Computed values

LaPdSb2(101) surface (P4/nmm) / r2SCAN+rVV10 / γ_surf 0.93 J/m^2
Pb16Zn4Ti3GeNb8O48(021) surface (Cm) / r²SCAN (remark: perhaps lowered by a distortion) / γ_surf 0.83 J/m^2